DFT results

| compound | symmetry | method | result |
|---|---|---|---|
| MnNBr₃ | C2/m, no. 12 | r2SCAN+U+rVV10 shifted to the HSE06 gap | direct absorption at 589 nm 25 per μm |
| SrRuOsO6 | P312 | r2SCAN shifted to the HSE06 gap | direct absorption at 589 nm 41 per μm |
| Li₂HgInF₈ | I4̄m2, no. 119 | r2SCAN shifted to the HSE06 gap | direct absorption at 589 nm 50 per μm |
| BaTi₆O₁₂ | C2/m, no. 12 | r2SCAN+U shifted to the HSE06 gap | direct absorption at 589 nm 15 per μm |
| AgNiO(AsO4) | P-1 | r2SCAN+U shifted to the HSE06 gap | direct absorption at 589 nm 34 per μm |
| Ag5Fe2F12 | C2/m | r2SCAN+U shifted to the HSE06 gap | direct absorption at 589 nm 15 per μm |
| RuOBrCl | Imm2, no. 44 | r2SCAN+rVV10 shifted to the HSE06 gap | direct absorption at 589 nm 66 per μm |
| Rb₃Rh₂IrSe₆ | C2/m, no. 12 | r2SCAN shifted to the HSE06 gap | direct absorption at 589 nm 4.9 per μm |
| Fr2CuMnCl6 | I4/mmm | r2SCAN+U+rVV10 shifted to the HSE06 gap | direct absorption at 589 nm 14 per μm |
| MgCr₂O₂(PO₄)₂ | P1, no. 1 | r2SCAN+U shifted to the HSE06 gap | direct absorption at 589 nm 9.9 per μm; efficiency of an ideal solar cell 0.5 μm thick by direct absorption 33.3 % |
| CeGaTe₂ | P2₁/m, no. 11 | r2SCAN+rVV10 shifted to the HSE06 gap | direct absorption at 589 nm 9.5 per μm |
| PbS | P63/mmc | r2SCAN shifted to the HSE06 gap with spin–orbit coupling | direct absorption at 589 nm 14 per μm |
| K₄NpS₅ | I4/m, no. 87 | r2SCAN+rVV10 shifted to the HSE06 gap | direct absorption at 589 nm 23 per μm |
| Cs2TiTeSe2 | Cmcm | r2SCAN+rVV10 shifted to the HSE06 gap | direct absorption at 589 nm 8.9 per μm |
| RbKTe₅ | Cm, no. 8 | r2SCAN+rVV10 shifted to the HSE06 gap | direct absorption at 589 nm 36 per μm |
| Na₂TiSb₂S₆ | C2/m, no. 12 | r2SCAN shifted to the HSE06 gap | direct absorption at 589 nm 28 per μm |
| Sr3SiP4 | Pnma | r2SCAN shifted to the HSE06 gap | direct absorption at 589 nm 6.8 per μm |
| Nb2O2F3 | C2/c | r2SCAN shifted to the HSE06 gap | direct absorption at 589 nm 14 per μm |
| ordered ScBr₀.₅Cl₁.₅ | C2/m, no. 12 | r2SCAN+rVV10 shifted to the HSE06 gap | direct absorption at 589 nm 15 per μm |
| La2ZnIrO6 | R-3 | r2SCAN shifted to the HSE06 gap | direct absorption at 589 nm 15 per μm |
| Eu(ClO₄)₃ | P6₃/m, no. 176 | r2SCAN shifted to the HSE06 gap | direct absorption at 589 nm 3.9 per μm |
| C₁₆H₁₄N₂O₅ | P1̄, no. 2 | r2SCAN+rVV10 shifted to the HSE06 gap | direct absorption at 589 nm 44 per μm |
| BiZrCl₂ | P1̄, no. 2 | r2SCAN+rVV10 shifted to the HSE06 gap | direct absorption at 589 nm 43 per μm |
| Y₆BiO₁₂ | R3̄, no. 148 | r2SCAN shifted to the HSE06 gap | direct absorption at 589 nm 21 per μm |
| LiPdH₂F₈ | P1̄, no. 2 | r2SCAN+rVV10 shifted to the HSE06 gap | direct absorption at 589 nm 18 per μm |
| C₁₀H₄O₂S₄ | P1̄, no. 2 | r2SCAN+rVV10 shifted to the HSE06 gap | direct absorption at 589 nm 4.0 per μm |
| RbAgNpSe₃ | Cmcm, no. 63 | r2SCAN+rVV10 shifted to the HSE06 gap | direct absorption at 589 nm 12 per μm |
| Li₂HfSe₂S | Immm, no. 71 | r2SCAN shifted to the HSE06 gap | direct absorption at 589 nm 7.2 per μm |
| Na₂As₂Se₅ | C2/m, no. 12 | r2SCAN+rVV10 shifted to the HSE06 gap | direct absorption at 589 nm 31 per μm |
| Cs₂MgPuBr₆ | Fm3̄m, no. 225 | r2SCAN+rVV10 shifted to the HSE06 gap | direct absorption at 589 nm 5.0 per μm; efficiency of an ideal solar cell 0.5 μm thick by direct absorption 28.6 % |
| Rb₂TiSb₂Se₆ | C2/m, no. 12 | r2SCAN+rVV10 shifted to the HSE06 gap | direct absorption at 589 nm 17 per μm |
| RbCuI₂Br₆ | P1̄, no. 2 | r2SCAN+rVV10 shifted to the HSE06 gap | direct absorption at 589 nm 15 per μm |